Simulation summary

Within DFT (r2SCAN), delta′-dititanium nitride is found to have a high-energy cut-off of the phonon spectrum of 79 meV.
Within PBEsol on HSE06 bands+SOC, valence-band holes in ordered In0.875Ga0.125P [F-43m] is found to have a high-energy cut-off of the phonon spectrum of 43 meV.
Within PBEsol on HSE06 bands+SOC, valence-band holes in ordered AlSb0.125As0.875 [F-43m] is found to have a high-energy cut-off of the phonon spectrum of 48 meV.
Within DFT (r2SCAN), Ta4C3 [R3m] is found to have a high-energy cut-off of the phonon spectrum of 88 meV.
Sr2PdAuAs2 [P-6m2] was studied in PBEsol+SOC, where its high-energy cut-off of the phonon spectrum equals 28 meV.
Within PBEsol on HSE06 bands, negative charge carriers (e⁻) in zinc-blende beryllium selenide [F-43m] is found to have a high-energy cut-off of the phonon spectrum of 74 meV.
Within DFT (r2SCAN), L10 TiGa [P4/mmm] is found to have a high-energy cut-off of the phonon spectrum of 41 meV.
YRhAl [Pnma] was studied in DFT (r2SCAN), where its high-energy cut-off of the phonon spectrum equals 37 meV.
Within DFT (r2SCAN), Heusler Ni2TiIn is found to have a high-energy cut-off of the phonon spectrum of 31 meV.
Within PBEsol on HSE06 bands, valence-band holes in anatase (titanium(IV) oxide) (remark: The power factor isn't converged with the carriers' mesh of wavevectors) is found to have a high-energy cut-off of the phonon spectrum of 112 meV.
LaRhBN [P4/nmm] was studied in DFT (r2SCAN), where its high-energy cut-off of the phonon spectrum equals 120 meV.
Within PBEsol on HSE06 bands+SOC, electrons in hexagonal GaTe [P63/mmc] is found to have a high-energy cut-off of the phonon spectrum of 35 meV.
Sc3TlB [Pm-3m] was studied in DFT (r2SCAN), where its high-energy cut-off of the phonon spectrum equals 65 meV.
CrB-type HfNi was studied in DFT (r2SCAN), where its high-energy cut-off of the phonon spectrum equals 30 meV.
Ba4PtGa3 [Pmm2] was studied in DFT (r2SCAN), where its high-energy cut-off of the phonon spectrum equals 24 meV.
Within DFT (r2SCAN), half-Heusler MgCuSb is found to have a high-energy cut-off of the phonon spectrum of 33 meV.
Within DFT (r2SCAN), Ir2ZrIn [I4/mmm] is found to have a high-energy cut-off of the phonon spectrum of 31 meV.
Within PBEsol on HSE06 bands, electrons in BeO [P42/mnm] is found to have a high-energy cut-off of the phonon spectrum of 144 meV.
Within PBEsol+SOC, Sr2PdPt2 [Immm] is found to have a high-energy cut-off of the phonon spectrum of 25 meV.
ruthenium dinitride (RuN2) [Pnnm] was studied in DFT (r2SCAN), where its high-energy cut-off of the phonon spectrum equals 130 meV.
Within DFT (r2SCAN), hexagonal Laves phase MgIr2 is found to have a high-energy cut-off of the phonon spectrum of 34 meV.
Within PBEsol+SOC, YPt5Al2 [I4/mmm] is found to have a high-energy cut-off of the phonon spectrum of 48 meV.
Within PBEsol+SOC, LaIr3B2 [P6/mmm] is found to have a high-energy cut-off of the phonon spectrum of 86 meV.
Within DFT (r2SCAN), La2Ni4GeP3 [P-4m2] is found to have a high-energy cut-off of the phonon spectrum of 38 meV.
Within PBEsol+SOC, ZrTi3Sb2P2 [P3m1] is found to have a high-energy cut-off of the phonon spectrum of 51 meV.
YZr2N3 [I4/mmm] was studied in DFT (r2SCAN), where its high-energy cut-off of the phonon spectrum equals 74 meV.
Within DFT (r2SCAN), La3Ru [Pnma] is found to have a high-energy cut-off of the phonon spectrum of 18 meV.
Within DFT (PBEsol), ZrTi4N6 [Cmcm] is found to have a high-energy cut-off of the phonon spectrum of 85 meV.
Ba3Al5 [P6_3/mmc] was studied in DFT (r2SCAN), where its high-energy cut-off of the phonon spectrum equals 38 meV.
Th3P4-type La3Te4 was studied in PBEsol+SOC, where its high-energy cut-off of the phonon spectrum equals 17 meV.
Within DFT (r2SCAN), ordered TiGe0.25Si1.75 [I2_12_12_1] is found to have a high-energy cut-off of the phonon spectrum of 53 meV.
Within PBEsol+SOC, Co3SnGe2 [P6/mmm] is found to have a high-energy cut-off of the phonon spectrum of 44 meV.